Computed values

[HISS] near-interface Ga vacancy, Al2O3 on (110) In0.5Ga0.5As, 9.1 Å from interface 2 on the In0.5Ga0.5As side, lower In0.5Ga0.5As (110) abutting Al2O3, 4×As coordination (remark: one site in one model; a metastable level in HSE06; the same calculation in HSE06 missed its lab check): transition level above valence band of In0.5Ga0.5As (-1/-2) = 0.36 eV, transition level above valence band of In0.5Ga0.5As (-2/-3) = 0.61 eV
[harmonic transition-state theory on RPBE//rev-vdW-DF2] *MoOCl4 → *MoCl4 + *O on CO*-precovered Mo(321), 7.2 CO* nm⁻², simulation cell of 1.11 nm² in the surface plane (remark: the layer rearranges into a higher form than its reference, and a lower one may exist; it may split as it lands; the saddle has no imaginary mode on a rigid slab; may be too fast, as any rise to the separated fragments isn't counted; further bonds break past the saddle): log10 of the forward rate constant in s⁻¹ (200 °C) = 10.2, log10 of the forward rate constant in s⁻¹ (300 °C) = 10.6, log10 of the forward rate constant in s⁻¹ (400 °C) = 10.9
[HSE06] 2H-aluminum nitride, Mg-Mg pair (Mg_Al–Mg_Al), charge state 0, S = 1, approximately Cs symmetry: net spin on all the Al atoms = -0.01 electrons, net spin on all the Mg atoms = 0.05 electrons, net spin on all the N atoms = 1.96 electrons
[r2SCAN molecular dynamics] hydroxylated m-HfO2(-111) slab, 2.3 OH nm⁻² terminal and 2.3 OH nm⁻² bridging, one impact of a neutral 50 eV Ar atom, incident along the normal, aimed at a point 0.1 Å from the highest Hf atom, on a line that passes 1.78 Å from O 0.7 Å below the top and 0.10 Å from Hf 1.7 Å below the top, slab at 0 K (remark: not checked against measurements; the pseudopotentials make the closest collision's repulsion too high; one trajectory, not a mean): exit angle of the reflected Ar (from the normal) = 9 degrees, scattering angle of the reflected Ar (from its incident direction) = 171 degrees
[r²SCAN] Al on Si's site with added H near the interface of SiO2 on the polar faces of 4H-SiC, 5.9 Å into the 4H-SiC from interface 1, the Si face, (0001), of 4H-SiC against SiO2 (remark: one site in one model; not checked against measurements): binding energy (positive if bound) relative to a free H atom (charge 0 before and after) = 2.09 eV, binding energy (positive if bound) relative to a free H atom (Fermi level at the VBM of 4H-SiC) = 2.09 eV, binding energy (positive if bound) relative to a free H atom (Fermi level at mid-gap of 4H-SiC) = 1.07 eV, binding energy (positive if bound) relative to a free H atom (Fermi level at the CBM of 4H-SiC) = -0.23 eV
[rev-vdW-DF2] Ge(100)-(2×1), with one OH and one H on each dimer, and every OH on the same side of the row, band of the O-H stretch of weakly hydrogen-bonded OH bonded to Ge (one mode per cell) at the reacting site after the step O-H* + HfCl4 → O-HfCl3* + HCl, 1.3 nm² cell (remark: not checked against measurements; the product may have lower forms): infrared intensity (per cell, field normal to the surface) = 6.9 km/mol
[DD-PBE0 on HSE06 geometries] cubic Y2O3 in Ia-3, Ge on Y's site next to Si on Y's site, charge +1, spin 1/2, on the Y site with 6 O at a mean 2.28 Å and the Y site with 6 O at a mean 2.28 Å, about C1 symmetry, nucleus: Ge with 3 O at 1.82 to 1.89 Å, part of the defect and with the most spin (remark: this charge is never the stable one): net spin on the atom (in its Voronoi cell) = 0.500 electrons
[r2SCAN+rVV10] Si0.5Ge0.5(100)-p(2×2) (clean, asymmetric-dimer model), C atom (in CO; bonded to O, and to Si of the surface) of reacted Mo(CO)6 (split into C5MoO5 (on Ge and Si) and CO (on Si)), coverage 0.82 × 10¹⁴ cm⁻² (remark: one random arrangement of the alloy; other products may be lower): bond length C-O = 1.14 Å, bond length C-Si (to the surface) = 1.84 Å, height above the adsorbate-free surface's top heavy atom = 0.8 Å
[r2SCAN on HSE06 geometries] hexagonal lanthanum oxide in P-3m1, trigonal, Hf-Zr pair (Hf_La–Zr_La), charge +1, spin 1/2, about Cs symmetry, nucleus: La with 7 O at 2.39 to 2.65 Å, 4.0 Å from the atom with the most spin, mean of 2 alike (remark: this charge is never the stable one): net spin on the atom (in its Voronoi cell) = 0.007 electrons
[LAK on r2SCAN geometries] amorphous In-Ga-Zn oxide (In:Ga:Zn = 5:1:3), In atom (bonded to 5 O at 2.06 to 2.25 Å), defect-free, quenched sample 6 (remark: such values missed their lab check, which had only other elements; a learned potential made the glass): quadrupole coupling C_Q of ¹¹⁵In = -136 MHz
[HISS] quartz (silica) in P3221, trigonal, C-F pair (C_Si–F_O), spin-polarized, total moment 0 μB at charge state +1 and 1 μB at charge state 0, not the lowest-energy structure but a metastable one at charge state 0 (remark: such values missed their lab check): emission width at 0 K (electron capture at charge +1) = 0.60 eV, emission width at 0 K (hole capture at charge 0) = 0.95 eV
[optB88-vdW on rev-vdW-DF2 geometries] adsorbate-free rutile-type TiO2(110), ordered monolayer of the phosphonic acid C7H9O3P (R-PO(OH)2 → RPO3H* + H*, R = benzyl, H* on a surface anion) (remark: not checked against measurements; sensitive to the slab's thickness; a small difference, which magnifies errors; at one density or more, not every molecule is bonded to the surface; at one density or more, protons moved, so the layer isn't quite the equation's product): reaction energy per added molecule (on going from 3.49 to 5.23 per nm², negative if favourable) = -1.2 eV
[HSE06-D3(BJ) on r2SCAN+rVV10 geometries] SnSSe/ZrS2 van der Waals bilayer sliding from AbC AcB to AbC BaC stacking, upper SnSSe layer with Se facing ZrS2, S facing vacuum and Sn in between, stacking order: bottom → top, anions: uppercase, in-plane lattices: strained to match (remark: not checked against measurements): change in the electrostatic potential step (vacuum above minus below) = -36.6 mV, switchable 2D polarization (half the magnitude of the change in the vertical dipole per area) = 0.162 pC/m
[harmonic transition-state theory on RPBE//rev-vdW-DF2] the reaction RuO(OH)* → RuO2* + H* on Al/Ru-terminated RuAl(110): log10 of the forward rate constant in s⁻¹ (200 °C) = 5.2, log10 of the forward rate constant in s⁻¹ (300 °C) = 6.6, log10 of the forward rate constant in s⁻¹ (400 °C) = 7.6, log10 of the backward rate constant in s⁻¹ (300 °C, per site at unit coverages) = 5.9
[rev-vdW-DF2 on r2SCAN+rVV10 geometries] Ga2O3 glass, reaction Ga-O + NH3 → Ga-NH2 + H-O of one molecule with one Ga-O bond, at a typical 2.01 Å bond making Ga–O–Ga angles of 112° and 136°, target Ga bonded to 6 O, leaving O to 3 Ga (remark: barely checked against measurements; a learned potential made the glass; other bonds change too; probably about 0.2 eV too low, to judge by coupled cluster on molecules; the search is unsure in glasses with a metal; includes a lasting rearrangement of the glass; a higher saddle may lie on the way): transition-state energy (relative to the free gas and the empty glass) = 2.28 eV
[r2SCAN + T-matrix] 4H-silicon carbide, Rh-for-Si substitution, polytype 4H, h site of the Si sublattice, defect charge +1 (remark: not checked against measurements; the defect's scattering is probably a little low; a charged defect's resonance can depend on the cell's size): lowest resonant phonon-scattering frequency (sharp or broad, from the scattering phase shifts) = 4.5 THz
[HISS] V_O near the a-ZrO2/a-Al2O3 interface, at a depth of 0.1 Å in amorphous Al2O3 from interface 1, with 2 Al and 1 Zr nearest neighbors (remark: one site in one model; includes a wider rearrangement of the stack; not converged with the cell's size; a lower structure may be missing; the same calculation in HSE06 missed its lab check): transition level above valence band of amorphous ZrO2 (+2/0) = 4.74 eV
[r²SCAN] amorphous 1:4:1 indium-gallium-zinc oxide, O atom (bonded to 1 Ga and 2 Zn; 3.30 Å from the defect) at an O vacancy holding one H (charge +1; as H on metal; the missing O was bonded to 3 Ga and 1 Zn; nearest metals Ga at 1.8 Å, Ga at 2.0 Å, Ga at 2.4 Å, Zn at 2.6 Å and Ga at 3.6 Å) (remark: such values missed their lab check; a learned potential made the glass): quadrupole coupling C_Q of ¹⁷O = 4.51 MHz, field-gradient asymmetry η = 0.51
[harmonic transition-state theory on optB88-vdW//rev-vdW-DF2] the reaction Zr(CH3)2* → Zr(CH2)(CH3)* + H* on Si-terminated ZrSi2(021) (axes c < a < b) (remark: the same calculation in rev-vdW-DF2 missed its lab check on barriers): log10 of the forward rate constant in s⁻¹ (200 °C) = 4.8, log10 of the forward rate constant in s⁻¹ (300 °C) = 6.0, log10 of the forward rate constant in s⁻¹ (400 °C) = 6.9, log10 of the backward rate constant in s⁻¹ (300 °C, per site at unit coverages) = -0.2
[binary-encounter-Bethe (BEB) theory on G0W0 levels//ωB97X-D3(BJ)] gaseous AsCl2(NEtMe), name: dichloro(ethylmethylamino)arsine (remark: not checked against measurements): electron energy at the peak of the ionization cross section = 70 eV
[rev-vdW-DF2] Cl adatom on clean wz-ZnO(10-10), single-adatom limit (remark: the same calculation in r2SCAN+rVV10 missed its lab check on barriers): hopping diffusion barrier in the easiest direction = 0.269 eV, hopping diffusion barrier in the second easiest direction = 1.102 eV
[HSE06-D3(BJ)//r2SCAN+rVV10] (111) surface of CaF2, reaction Ca* + 2 F* + Ga(NMe2)3(g) → Ca vacancy + CaF(NMe2)(g) + GaF(NMe2)2(g) at a top Ca atom (originally bonded to 7 F), lateral cell area of 1.52 nm² (remark: r2SCAN+rVV10 missed its lab check on which materials etch): overall reaction energy per atom removed = 7.38 eV
[DD-RSH-CAM] α-tellurium dioxide, Gd-for-Te substitution: distance from the Gd atom to its nearest neighbour, O (charge +3) = 2.24 Å, displacement of the Gd atom from the lattice site (charge +3) = 1.01 Å, distance from the Gd atom to its nearest neighbour, O (charge +2) = 2.27 Å, displacement of the Gd atom from the lattice site (charge +2) = 0.94 Å, distance from the Gd atom to its nearest neighbour, O (charge +1) = 2.24 Å, displacement of the Gd atom from the lattice site (charge +1) = 0.67 Å
[RPBE on r2SCAN geometries] niobium in Im-3m, cubic, vacancy-mediated Y diffusion, substituting for Nb, as a complex with a vacant Nb site (remark: the same calculation in r2SCAN missed its lab check on differences between solutes): activation energy of diffusion with equilibrium vacancies = 2.57 eV, activation energy of diffusion at a fixed vacancy concentration = -0.04 eV